Calculated properties

Crystal & Space group & Case & observed & Method & Remark & Result \\
\hline
rock salt CdS & Fm$\bar{3}$m, cubic & +1% (110) biaxial strain & unstrained CdS (P63mc): density = 4.8 g/cm³ (Ag-activated scintillator) & HSE06 hybrid DFT & - & crystallographic density D$_{x}$ 5.849 g cm⁻³; mean distance to the closest neighbouring atom 2.729 angstrom; minimum first-shell coordination distance d$_{min}$ of S 2.729 angstrom; maximum first-shell bond length around sulfur 2.754 angstrom; strain along the (110) plane normal -0.827 % \\
Cs2SnBr3ClI2 & Fmm2 & - & - & HSE06 hybrid DFT & doubtful: it includes the strain energy of another functional's geometry & Cs$_{2}$SnBr$_{4}$I$_{2}$–Cs$_{2}$SnCl$_{4}$I$_{2}$ mixing energy (I4/mmm endmembers as reference) 1.095 meV atom⁻¹ \\
rhombohedral ordered Cs$_{0.5}$Li$_{0.5}$H & R3m, rhombohedral & - & - & optB88-vdW & - & frequency of the lowest Γ-point optical mode (negative values denote imaginary frequencies) -170.1 cm-1 \\
VNi5 & P-62m & - & - & HISS & - & average DOS within approximately ±0.2 eV of the Fermi level 0.646 states/eV per atom \\
tetragonal Cd$_{4}$SbAsBr$_{2}$ & I$\bar{4}$, tetragonal & lattice parameters set to Cd$_{4}$SbAsI$_{2}$ values & - & HSE06 hybrid DFT & - & calculated minimum vertical band gap 1.301 eV \\
tetragonal Ta$_{2}$MoSi$_{2}$ & P4/mbm, tetragonal & - & - & r2SCAN meta-GGA & - & E$_{form}$ -0.5 eV/atom \\
tetragonal ZrMoN & P4/nmm, tetragonal & at 16 GPa & - & r2SCAN meta-GGA & - & volume per atom 13 Å³ per atom \\
tetragonal Li$_{3}$BiS$_{4}$ & I$\bar{4}$2m, tetragonal & - & - & WC & - & m$_{h}$* (harmonic average over directions) 0.576 m_0; maximum phonon frequency at Γ (simulation cell) 426.0 cm-1 \\
trigonal In$_{3}$TeIS & P3m1, trigonal & - & - & r2SCAN meta-GGA & - & average DOS within approximately ±0.2 eV of the Fermi level 0.156 states/eV per atom \\
monoclinic LaScO$_{3}$ & P2$_{1}$/m, monoclinic & - & - & PET-OMat-S (machine-learned potential) & - & bulk modulus B 88 GPa \\
monoclinic Al$_{2}$Ga$_{2}$SiO$_{8}$ & C2/m, monoclinic & - & - & r2SCAN meta-GGA & - & electron effective mass 0.40 m_0 \\
orthorhombic AlNbO$_{4}$ & Pnc2, orthorhombic & +0.8% uniaxial strain parallel to [100] & - & r2SCAN meta-GGA & - & volume per atom 10 Å³ per atom \\